DFT results

Within r²SCAN, CuZnGe2O6 [C2/c] is found to have a m_e* along b of 5.0 m0, a m_n* at 16° to the bc-plane normal of 5.2 m0 and an electron mass 16° off the c-axis of 18 m0. Within r²SCAN, Ca2PuO5 [C2/c] is found to have a m_n* at 13° to the bc-plane normal of 18 m0 and a m_e* along b of 27 m0. Ag2NiI4 [Fmm2] was studied in r2SCAN+U+rVV10, where its m_e*[001] equals 15 m0, its m_e* along b equals 16 m0 and its effective mass of electrons along the crystallographic a axis equals 49 m0. Within r2SCAN+rVV10, BiScSe3 [R3m] is found to have an electron effective mass in the ab plane of 0.78 m0 and a m_e*[001] of 0.96 m0. Within r2SCAN+rVV10, CaRuCl6 [C2/m] is found to have a m_e* along b of 9.8 m0, a m_n* at 11° to the bc-plane normal of 18 m0 and an electron mass 11° off the c-axis of 37 m0. Within r2SCAN+rVV10, ScSBr [Pmmn] is found to have an effective mass of electrons along the crystallographic a axis of 1.4 m0, a m_e* along b of 1.5 m0 and a m_e*[001] of 3.6 m0. Within r2SCAN+U, La3Mn2Sb3O14 [R-3m] is found to have an electron effective mass in the ab plane of 0.42 m0 and a m_e*[001] of 0.50 m0. Within r2SCAN+U+rVV10, lindbergite (MnC2O4·2H2O) is found to have an effective mass of electrons at an angle of 4° to [101] of 2.6 m0, a m_e* along b of 3.1 m0 and an effective mass of electrons at an angle of 7° to [10−1] of 4.5 m0. Within r²SCAN, AgRuF6 [R-3] is found to have an electron effective mass in the ab plane of 7.4 m0 and a m_e*[001] of 5.1 m0. NbVO5 [P21/c] was studied in r²SCAN, where its electron mass 15° off the c-axis equals 0.70 m0, its m_n* at 15° to the bc-plane normal equals 0.82 m0 and its m_e* along b equals 1.1 m0. C2H6FeO6 [P2_1/c] was studied in r2SCAN+U+rVV10, where its m_e*[001] equals 8.0 m0 and its m_e* along b equals 8.7 m0. BaAc2PtO5 [P4/mbm] was studied in r²SCAN, where its electron effective mass in the ab plane equals 0.64 m0 and its m_e*[001] equals 1.2 m0.